DFT results

tetragonal ZnLa2Si in #123
functional: TM
remark: doubtful
D(E) averaged from about 0.2 eV below to about 0.2 eV above EF: 0.531 states/eV per atom

orthorhombic Cu2AgO4 in #74, -0.5% isotropic strain within the (010) plane
functional: PBEsol
D(E) averaged from about 0.4 eV below to about 0.4 eV above EF: 0.465 states/eV per atom
energy relative to the unstrained structure: 0.398 meV atom⁻¹
⟨σ∥⟩ (tension positive): -0.654 GPa

InCr4NiSe8 in F-43m, +0.75% uniaxial strain along [001]
functional: BEEF-vdW
remark: doubtful
D(E) averaged from about 0.4 eV below to about 0.4 eV above EF: 0.396 states/eV per atom
spin polarization near the Fermi level: 78.81 %
largest local magnetic moment (spin contribution): 3.027 μ_B

orthorhombic ordered Zn0.2Hg0.8Se0.2Te0.8 in #44
functional: r2SCAN
ΔHf: -0.26 eV/atom